DFT results

r2SCAN+U predicts that Rb3Mn2Pd2F12 (space group #25) has a V/N of 15.5 Å³/atom.

r2SCAN predicts that MnCo4GaAl4 (space group R-3m) has a V/N of 11.9 Å³/atom.

HSE06+D3 predicts that MnNb2S4 (space group #7) has a largest atomic magnetic moment of 4.25 Bohr magnetons, a magnetisation μ0M of 0.00 T and an E(lowest non-FM order) − E(FM) of -30 meV per magnetic atom.

r2SCAN predicts that LiIrO3 (space group C2/m) has a calculated E_gap of 0.50 eV.

r2SCAN predicts that FePd3B (space group #62) has a crystallographic density Dx of 9.52 g/cm³, a decomposition energy ΔEd (compound minus competing phases) of 148 meV atom⁻¹, a cohesive energy per atom of 4.72 eV per atom and an electronic density of states at the Fermi level N(EF) of 0.45 per eV per atom.

PBE predicts that anti-PbCl2-type Cs2S has a magnetization M of 0.00 μ_B/atom.

r2SCAN predicts that KLaCuO2(CO3) (space group #100) has a calculated minimum vertical gap between the valence and conduction bands of 1.32 eV.

HSE06 predicts that Er2O2(CN2) (space group #164) (remark: 4f levels left out) has a calculated minimum vertical gap between the valence and conduction bands of 5.31 eV.